According to DFT-r2SCAN, a H interstitial in Zr2CoCuSn2 in I-42d has a relaxation volume of one H interstitial of 2.3 Å³ and a net cell magnetic moment change ΔM for one added H atom of 0.00 Bohr magnetons. According to DFT-r2SCAN, a H interstitial in ordered In0.75Al0.25N in Cm has a relaxation volume of one H interstitial of 12.9 Å³ and a net cell magnetic moment change ΔM for one added H atom of 0.00 Bohr magnetons.